ωB97M-V//r2SCAN+rVV10 run on alpha-cristobalite SiO₂ (101) surface, single silanol coverage 4.9 /nm², reaction O-VOCl2* + H2O → O-VCl2(OH)2* (addition across a double bond; following O-H* + VOCl3 → O-VOCl2* + HCl; the grafted V is bonded to one O of the surface), 1.63 nm² simulation cell (remark: not checked against measurements) finished: reactant adsorption energy (negative if bound) = -0.67 eV, reaction energy ΔE, separated reactants → product = 0.68 eV, energy of the product at the best site found, relative to the separated reactants = 0.43 eV